DFT results

| Compound | Symmetry | Case | Functional | Remark | Result | experimental value |
|---|---|---|---|---|---|---|
| Mg4CuGa | I422 | at 8 GPa | r²SCAN | - | change in volume -10.54 % | - |
| CdCu4S5 | I-4 | on the lattice of MnCu4S5 | PBEsol | - | density of states within about 0.2 eV of the Fermi level 0.643 states/eV per atom | - |
| perovskite KZnF3 | Pm-3m, no. 221 | - | r²SCAN | doubtful | density 4.035 g/cm³ | density 4.024 g/cm³ (cubic perovskite, 295 K, X-ray density) |
| Hf6CN2 | P-31m | -1% biaxial strain in the (10-10) plane | r²SCAN | - | volume 15.5 Å³ per atom | - |
| Ti5Co4Ag | P4/mmm, no. 123 | - | EAM (force field) | doubtful: it relaxed to a cell whose proportions differ from the given one's by over 8% | volume 14.9 Å³ per atom | - |
| ZnCu2Ag | P4/mmm | - | PBEsol | - | volume 13.2 Å³ per atom | - |
| SrCaZnP2 | Cmc21 | - | PET-OMat-S+D3(BJ) (machine-learned potential) | - | volume 22.5 Å³ per atom | - |
| rock-salt TlCl | Fm-3m, no. 225 | -2% (110) biaxial strain | QSGW | - | calculated band gap 3.90 eV | unstrained TlCl (cubic, Pm-3m): band gap 3.2 eV |
| ScTa2In4 | I4/mmm, no. 139 | - | PBEsol | - | density of states within about 0.2 eV of the Fermi level 0.486 states/eV per atom | - |
| BaNiO2 | Cmcm, no. 63 | +2.4% equibiaxial strain in (100), other strain components zero | r²SCAN | doubtful | mean electron effective mass 1.56 electron masses | - |
| Mn16SnGe | C2/m, no. 12 | +2.4% strain applied along the [010] axis | r²SCAN | - | lattice constant a 8.309 Å; lattice constant b 7.737 Å; lattice constant c 6.959 Å; density 8.741 g/cm³; mean distance to the nearest neighbour 2.329 Å; shortest distance from Ge to its first shell of neighbours 2.558 Å | - |
| IrPt4Al5 | P4/mmm | on the lattice of IrCo4Al5 | r²SCAN | - | density of states within about 0.2 eV of the Fermi level 0.283 states/eV per atom; elastic constant C11 483.7 GPa; elastic constant C12 440.7 GPa; elastic constant C13 482.9 GPa; elastic constant C33 471.0 GPa; elastic constant C44 206.9 GPa | - |
| Pt3Au | Pm-3m | - | PBEsol | - | volume 15.5 Å³ per atom | - |
| GaPdMn2N | P4/mmm, no. 123 | constrained to the FePdMn2N lattice | PBEsol | - | spin polarisation near the Fermi level -25.64 %; largest spin moment on one atom 2.851 μB; magnetocrystalline anisotropy (positive for an easy axis) 0.060 meV/atom; magnetocrystalline anisotropy per volume (positive for an easy axis) 0.867 MJ/m³; orbital moment of the most magnetic element 0.013 μB | - |
| PtIr3Ge2 | P-6m2, no. 187 | - | r²SCAN | - | volume 14.6 Å³ per atom | - |
| LaMnTiGe2 | I-4m2, no. 119 | - | PBEsol | - | lattice constant a 4.068 Å; lattice constant c 11.33 Å; density 6.855 g/cm³; mean distance to the nearest neighbour 2.661 Å | - |